{"compound": "GeSi7", "space_group": "P-43m, #215", "system": "(001) in-plane biaxial strain of -2.25%, no out-of-plane cell relaxation", "method": "GGA-PBEsol", "lowest Γ-point phonon frequency excluding acoustic modes (imaginary reported as negative) [1/cm]": 93.40}